First-principles data

Q: What does GFN1-xTB (tight binding) give for rhombohedral C₅GeSi₄ [R3m, rhombohedral]?
A: The directionally averaged hole effective mass (harmonic mean) is 0.915 m₀.

Q: What does PBEsol+D3(BJ) give for trigonal CdHgS₄Zn₂ [P3m1, trigonal] ((0001) biaxial strain, ε = +2%)?
A: The directionally averaged hole effective mass (harmonic mean) is 0.438 m₀, the elastic strain energy is 5.707 meV per atom and the mean in-plane stress (negative in compression) is 2.046 GPa.